DFT results

Within r2SCAN+rVV10, C8H6Br2Cu2N4 (#14) is found to have an E_f of 0.0 eV atom⁻¹.

A random mixed crystal of WxTe1−xS2 (x = 0.641) (#160) was studied in r2SCAN+rVV10 (remark: The cell didn't keep the structure that is given, since its atoms moved up to 0.9 Å from their sites, so its values are those of a distorted form), where its E_f equals -0.3 eV atom⁻¹.

A random mixed crystal of ZnxCu1−xO (x = 0.75) (#186) was studied in r2SCAN meta-GGA, where its E_f equals -1.3 eV atom⁻¹.

A random mixed crystal of CdxMg1−xGeAs2 (x = 0.125) (#122) was studied in r2SCAN+rVV10, where its E_f equals -0.3 eV atom⁻¹.